Computed values

Q: What does HSE06-D3(BJ)//r2SCAN+rVV10 give for the reaction O-H* + SiMe2(tBu)(NMe2) → O-SiMe2(tBu)* + HNMe2 (SiMe2(tBu)(NMe2) = (tert-butyl)(dimethylamino)dimethylsilane) on amorphous HfO2 with 6.7×10¹⁴ OH/cm² (supercell area of 1.19 nm²) (remark: not checked against measurements; one patch of a glass that a learned potential made)?
A: The reaction energy from the separated reactants to the adsorbed products is -1.53 eV, the overall reaction energy, separated reactants to separated products is -1.13 eV and the energy required to desorb the gaseous product is 0.40 eV.

Q: What does B2GP-PLYP-D3(BJ)//ωB97X-D3(BJ) give for the gas-phase ion-pair formation e⁻ + C2F5CH=CH2 → C2F5⁻ + C2H3⁺ + e⁻ (parent molecule: 3,3,4,4,4-pentafluoro-1-butene) (remark: not checked against measurements)?
A: The 0 K thermochemical threshold energy is 11.26 eV.

Q: What does DFT (r2SCAN) give for O in an interstitial position (O_{i}) in Ti5Si3 (P6_3/mcm, no. 193)?
A: The Ω_rel (supercell size: 192 sites) is -2.8 Å^3 and the shortest defect–Ti distance is 2.19 Å.

Task: estimate the DFT (r2SCAN) result for one B atom captured by the Ti monovacancy in TiN (Fm-3m, no. 225) (B in 3-fold N coordination) (remark: not checked against measurements).
Answer: interstitial B–vacancy binding energy without zero-point correction (positive = attractive) 3.93 eV and vacancy trapping energy of interstitial boron with zero-point correction (positive when trapping is favorable) 3.93 eV

Q: What does rev-vdW-DF2 on r2SCAN+rVV10 geometries give for one HCl molecule in porous organosilicate glass (SiCOH) with two methyl groups to three Si (modelled as Si27C18O45H54) (at one cell's bottleneck, centred 2.37 Å from the nearest atom of the undisturbed glass, closest contact H to H 2.27 Å) (remark: not checked against measurements; the glass is a bond-switching model; a lower path may be missing)?
A: The permeation energy barrier ΔE_perm (top of the easiest pathway through the glass, with the free gas as zero) is -0.25 eV and the activation energy for diffusion, from the most stable site to the top of the easiest path through the glass is 0.19 eV.

Q: What does rev-vdW-DF2 give for an overlayer of CH2CHCH2 on Si-terminated CoSi2(111) (A = 1.12 nm²) (remark: the surface itself rearranges; a forced packing, past saturation)?
A: The Φ at 9.0 adsorbates per nm² is 4.00 eV and the mean Bader charge per adsorbate at 9.0 per nm² is -0.68 e.

Q: What does r2SCAN on r2SCAN+rVV10 geometries give for an unsupported (-111) nanosheet comprising 8 cationic layers of m-Hf0.5Zr0.5O2 (P21/c) (hafnium planes alternating with zirconium planes, each surface having 4 oxygen atom(s) per 44 Å² cell replaced with 2 fluorine atoms apiece) (remark: not checked against measurements)?
A: The surface energy σ (mean of both faces, relative to the crystal and free HF and H2O at 0 K) is -1.20 J m⁻², the excess energy over the bulk monoclinic (P21/c) polymorph and free HF and H2O molecules at 0 K is -206.1 meV per cation, the total-energy change per oxygen atom of the bare film replaced by 2 F, with uptake of HF and release of H2O (exothermic if negative) is -1.644 eV and the magnitude of the vacuum-level offset between the two faces is 0.32 eV.

Q: What does HSE06+D3(BJ) give for a stack of amorphous SiO2 on monolayer MoS2 (interface number 1) (remark: one small model of the interface; this method missed its lab check)?
A: The valence band offset (VBM of monolayer MoS2 less that of amorphous SiO2) is 2.70 eV and the conduction band offset (CBM of amorphous SiO2 less that of monolayer MoS2) is 2.65 eV.

Task: estimate the HSE06 at r2SCAN's lattice result for the Al–vacancy complex (AlSi–VO) in α-quartz SiO2 (charge +1, C1 symmetry, atom: the defect's Al, with 3 O as neighbours).
Answer: highest single-atom vibrational wavenumber with all other atoms frozen 691 cm-1

Task: estimate the DD-PBE0 on HSE06 geometries result for the F–vacancy complex (FC–VC) in 4H-SiC (4H polytype, charge 0, spin 1/2, on the quasi-cubic site of C and the quasi-cubic site of C, about C1 symmetry, nucleus: Si with 4 C at 1.85 to 1.90 Å, 2.9 Å from the atom with the most spin) (remark: the isotropic part lacks core polarization).
Answer: isotropic hyperfine constant a(²⁹Si) -27.2 MHz and A_dip(²⁹Si) (A∥ = A_iso + 2A_dip) -1.89 MHz

Q: What does DFT (r2SCAN) give for amorphous indium zinc oxide (In:Zn = 1:2 in atomic ratio) with interstitial oxygen (at a site where it rests at charge 0 as a peroxide ion, with O bonded to In at 2.18 Å, In at 2.23 Å, In at 2.32 Å, and O bonded to Zn at 2.02 Å, Zn at 2.05 Å, Zn at 2.27 Å) (remark: a learned potential made the glass; not checked against measurements, and a related check on crystals missed; a single hole may be bound too weakly; one site in one model; includes a lasting rearrangement of the glass; a lower form of another sort isn't counted)?
A: The effective electron–electron correlation energy U is -0.51 eV.

Q: What does PBE0-D3(BJ) give for gaseous AlEt3(NH3)?
A: The magnitude of the dipole moment is 4.06 D, the energy of the highest-lying occupied molecular orbital is -6.30 eV, the calculated ΔE_HOMO-LUMO is 5.48 eV, the ZPE is 609.0 kJ/mol, the S°_298 is 488 J/(mol K) and the harmonic frequency of the strongest IR band is 684 cm-1.